When Bi4AsTe4I [C2/m] is calculated with SevenNet-0 (machine-learned potential), the heat of formation is -0.2 eV/atom.
We ran DFT-r2SCAN on Pb3CdSn2TeSe5 [Cmmm] (remark: doubtful: it includes the strain energy of another functional's geometry) and found that its heat of formation is -0.5 eV/atom.